* AlAu2Hf [Fm-3m], (111) facet: r2SCAN surface energy 1.2 J/m2
* Al3CoTi2 [P6_3/mmc]: r2SCAN largest atomic moment 0.81 μB, magnetisation 0.36 T, size of the spin polarisation at Fermi level 8 %, lead of parallel spins over the best other order 43 meV per magnetic atom
* RhS8V4 [P-1], (1-10) facet: r2SCAN adsorption energy of whole H2 in r2SCAN -0.48 eV
* Pt2TaW2 [P4/mmm]: r2SCAN formation energy -0.3 eV/atom
* Au2N11Ta12 [R-3m]: r2SCAN density 15.62 g/cm³, energy above competing phases 41 meV/atom, cohesive energy 7.37 eV/atom, states at Fermi level 0.07 per eV per atom
* Ga3AlO6 [P21/m]: r2SCAN density 5.37 g/cm³, energy above competing phases 17 meV/atom, cohesive energy 5.29 eV/atom
* trizinc diborate [P-1]: r2SCAN+rVV10 magnetic moment 0.0 μB/atom
* Co2LiNi2 [I4/mmm]: r2SCAN shear modulus 60 GPa, Young's modulus 154 GPa
* Ca2ClKSb2Te2Y2Zr [P4/nmm]: LDA shear modulus 27 GPa, Young's modulus 68 GPa
* Li6N14Ta7 [R-3]: r2SCAN density 8.57 g/cm³, energy above competing phases 125 meV/atom, cohesive energy 6.03 eV/atom, states at Fermi level 0.25 per eV per atom
* Ir8Ge7B [Pm]: r2SCAN volume 15 Å³/atom
* Cu3K3P2 [R-3m]: HSE06 theoretical least direct gap 2.08 eV
* Ga2Rb2Se3 [C2/m], (131) facet: r2SCAN+rVV10 (remark: perhaps lowered by a distortion) surface energy 0.3 J/m2
* Pr2S5Th [Pnma], (001) facet: the study of adsorption in HSE06 (starting from r2SCAN+rVV10's structures) adsorption energy of CO by HSE06 -0.33 eV
* Cu2SSe2Si [Cmc2_1]: HSE06 theoretical band gap 1.9 eV
* TaMnSi [Pnma]: r2SCAN shear modulus 131 GPa, Young's modulus 326 GPa